Calculated properties

compound	symmetry	case	method	remark	result
wurtzite gallium(III) nitride	P63mc, No. 186	defect pair of the hydrogen interstitial and the nitrogen self-interstitial, net spin 0 μB at charge +2 and 1 μB at charge +1	hybrid DFT (HSE06)	the pair isn't bound at some charges; such barriers missed their lab check, and real ones can be far lower	Marcus capture barrier (electron capture at charge +2) 1.31 eV; classical capture barrier from the configuration-coordinate curves (hole capture at charge +1) 0.19 eV; Marcus capture barrier (hole capture at charge +1) 0.19 eV
diamond cubic Si	Fd-3m	Ge on Si's site next to interstitial Cu, net spin 0 μB at charge +1 and 1 μB at charge 0	DD-r²SCAN	such barriers missed their lab check, and real ones can be far lower	Marcus capture barrier (electron capture at charge +1) 0.74 eV